DFT results

With r2SCAN meta-GGA, we obtain for rhombohedral La6Mg2FeCo in R3m, no. 160 a cobalt 3d occupation number per atom of 7.9 and an occupied Co 3d band center relative to the Fermi level of -2.09 eV.

Calculations on Sr5Ca3Mn3Ti5O24 in P1 with r²SCAN+U yield a manganese 3d occupation number per atom of 4.8, a centroid of the occupied Mn 3d PDOS (E_VBM = 0) of -4.12 eV, a titanium 3d occupation number per atom of 1.9, a centroid of the occupied Ti 3d PDOS (E_VBM = 0) of -3.24 eV, an oxygen 2p occupation number per atom of 5.1 and a centroid of the occupied O 2p PDOS (E_VBM = 0) of -2.23 eV.

With r²SCAN+U, we obtain for orthorhombic Mn2O(PO4) in Pnma, no. 62 a manganese 3d occupation number per atom of 5.0, a centroid of the occupied Mn 3d PDOS (E_VBM = 0) of -3.35 eV, a phosphorus 3p occupation number per atom of 1.0, a centroid of the occupied P 3p PDOS (E_VBM = 0) of -6.69 eV, an oxygen 2p occupation number per atom of 5.1 and a centroid of the occupied O 2p PDOS (E_VBM = 0) of -4.35 eV.

Calculations on C10H6ClNO in P21/c with r²SCAN+rVV10 yield a nitrogen 2p occupation number per atom of 3.5, a centroid of the occupied N 2p PDOS (E_VBM = 0) of -3.49 eV, a chlorine 3p occupation number per atom of 5.1 and a centroid of the occupied Cl 3p PDOS (E_VBM = 0) of -3.16 eV.

With r2SCAN meta-GGA, we obtain for hexagonal Ti5As3N in P6_3/mcm, no. 193 a nitrogen 2p occupation number per atom of 4.1 and an occupied N 2p band center relative to the Fermi level of -5.10 eV.

With r2SCAN meta-GGA, we obtain for La2MgRh3P4 in P-4m2 a lanthanum 5d occupation number per atom of 2.3, an occupied La 5d band center relative to the Fermi level of -3.07 eV, a lanthanum 4f occupation number per atom of 0.2, an occupied La 4f band center relative to the Fermi level of -1.97 eV, a rhodium 4d occupation number per atom of 8.3 and an occupied Rh 4d band center relative to the Fermi level of -3.02 eV.

With r²SCAN+rVV10, we obtain for monoclinic C10H9ClCuN2O5 in C2/m, no. 12 a nitrogen 2p occupation number per atom of 3.4, a centroid of the occupied N 2p PDOS (E_VBM = 0) of -5.40 eV, a hydrogen 1s occupation number per atom of 0.6, a centroid of the occupied H 1s PDOS (E_VBM = 0) of -6.51 eV, a copper 3d occupation number per atom of 9.2 and a centroid of the occupied Cu 3d PDOS (E_VBM = 0) of -2.26 eV.

Calculations on Y5Rh2Sn in I4/mcm with r2SCAN meta-GGA yield a tin 5p occupation number per atom of 3.3 and an occupied Sn 5p band center relative to the Fermi level of -2.18 eV.